{"formula": "La2O2Zn", "sg": "I4/mmm, No. 139", "xc": "r2SCAN", "reflectance contrast between polarisations at 633 nm [points]": 4, "mean imaginary relative permittivity ε″ due to interband transitions in the 800–2500 nm range": 6.0, "average C_abs/V of a small sphere in water (λ = 700–1350 nm) [μm² per μm³]": 20.8, "average C_abs/V of a small sphere in water (λ = 400–700 nm) [μm² per μm³]": 20.9}
{"formula": "CoMoO6Te", "sg": "P21212, No. 18", "xc": "r²SCAN+U+rVV10", "elastic shear modulus [GPa]": 36, "E [GPa]": 92}
{"formula": "CaO2Pd", "sg": "C2/m, No. 12", "xc": "HSE06", "calculated bandgap [eV]": 2.7}
{"formula": "LiPd2H4", "sg": "Cmcm", "xc": "r2SCAN", "elastic shear modulus [GPa]": 17, "E [GPa]": 47}